Calculated properties

Q: What does MS0 give for a neutral W vacancy (6-fold site) in W3B2 [P4/mbm] (30-atom cell, W-rich) (remark: doubtful: it includes the strain energy of another functional's geometry)?
A: The formation energy is 1.85 eV.

Task: estimate the HSE result for a neutral P vacancy (next to 1 Au, 1 P and 2 Pd) in Pd3AuP8 [R-3] (24-atom cell, from the pure elements) (remark: doubtful: it includes the strain energy of another functional's geometry).
Answer: formation energy 1.54 eV

Task: estimate the PET-OMat-S (machine-learned potential) result for a neutral Ru-on-Ag antisite (next to 8 Ag and 4 Ru) in VRuAg2 [P4/nmm] (32-atom cell, from the pure elements).
Answer: formation energy 1.17 eV

Task: estimate the r²SCAN+D4 result for a neutral missing arsenic atom (VAs) (8-fold site) in BaSrZnAs2 [Cmc2_1, No. 36] (30 atoms per supercell, pure elements as reference) (remark: doubtful: it includes the strain energy of another functional's geometry).
Answer: formation energy 3.48 eV